First-principles data

formula & space group & case & functional & total spin magnetic moment of the cell [μ_B] & largest local spin magnetic moment μ_spin [μ_B] \\
\hline
Sr2H2ClBr & P4mm, No. 99 & neutral H vacancy (V_{H}), 24-atom host supercell & PBE+D3 & 0.999 & 0.054 \\